{"formula": "Ca5N6Si2", "sg": "C2/m", "xc": "r2SCAN", "computed electronic band gap [eV]": 2.76}
{"formula": "IrMo3", "sg": "Pm-3n", "xc": "r2SCAN", "E_form [eV per atom]": -0.10}